According to r2SCAN, YCa (#164) has a volume per atom of 37.3 Å³ per atom.
At the r2SCAN level, PdPt14As (Amm2) shows a plasma energy of 6.26 eV, a Fermi velocity vF (rms) of 4.67 ×10⁵ m/s, a resistivity–mean free path product (ρλ) of 6.44 ×10⁻¹⁶ Ω m², a smallest principal plasma frequency of 5.65 eV, a largest intraband plasma frequency of 6.58 eV and a figure of merit ρλ along the optimal transport axis of 5.92 ×10⁻¹⁶ Ω m².